compound & symmetry & case & experiment & theory & remark & result \\
\hline
MnNbTe & F$\bar{4}$3m, no. 216 & (100)-oriented surface, spin-restricted & - & r2SCAN+rVV10 & - & specific surface energy 2.42 J/m^2 \\
Ga$_3$OCl$_5$ & P$\bar{1}$, no. 2 & (101)-oriented surface & - & r2SCAN+rVV10 & - & specific surface energy 0.15 J/m^2 \\
KV$_3$Si$_2$O$_9$ & P6$_3$/mmc, no. 194 & - & - & r2SCAN+U & - & largest atomic magnetic moment 1.47 μ_B; volume magnetization μ$_{0M}$ 0.00 T; energy advantage of parallel spin alignment over the best alternative arrangement -5 meV per magnetic atom \\
CdPo (cadmium polonide) & F$\bar{4}$3m, no. 216 & - & - & HSE & without spin-orbit coupling & calculated band gap E$_g$ 0.14 eV \\
Cr2O3 & Immm & - & Cr2O3 (R-3c): formation enthalpy -1139.7 kJ/mol (298 K) & r2SCAN+U & - & formation energy -2.31 eV per atom \\
WONI & Pnma, no. 62 & - & - & r2SCAN+rVV10 & - & calculated band gap E$_g$ 0.58 eV \\
InSbS & C2/m, no. 12 & - & - & r2SCAN+rVV10 & - & κ$_{lat}$ along the a axis at 300 K from the phonon Boltzmann equation in r2SCAN 1.69 W m-1 K-1; κ$_{lat}$,b (300 K, BTE, r2SCAN) 9.76 W m-1 K-1; c-axis lattice thermal conductivity at 300 K from the Boltzmann transport equation with r2SCAN 2.80 W m-1 K-1; r2SCAN BTE mean free path Λ$_{50}$ at 50% thermal conductivity accumulation at 300 K 39.4 nm; κ$_L$ (avg., isotopically pure, 300 K, r2SCAN-BTE) 4.64 W m-1 K-1; four-phonon (4ph) share of scattering among the phonons responsible for heat transport at 300 K from the Peierls–Boltzmann equation in r2SCAN 11.0 % \\
ordered Hf$_{0.5}$Ti$_{0.5}$Ta$_2$O$_4$N$_2$ & P2$_1$, no. 4 & - & - & Meep, on r2SCAN with the gap of HSE06 & - & zone efficiency of a planar lens at 532 nm 67 % \\